Computed values

At the RPBE level, a single Mo adatom on Ru(0001) with Zr in a quarter of its top layer (remark: not checked against measurements; the added element's arrangement is assumed) shows an adatom migration barrier for hopping in the most favorable direction of 1.974 eV.
According to r²SCAN on r²SCAN+rVV10 geometries, an N atom (in NH2; bonded to 2 H, and to 2 Ir of the surface; one of 2 alike) of the adsorbed product of the step N2H4 → NH2* + NH2* (N2H4 dissociates at its N-N bond) on bare Ir(111) (coverage 0.98 per nm²) (remark: the product may have lower forms) has a Bader effective charge of nitrogen in the ground state of -1.09 e, a Bader charge of N with the core hole (hole charge included) of -1.18 e and a ΔN_Bader of the adsorbate (core-hole state minus ground state, overestimates charge transfer) of 0.71.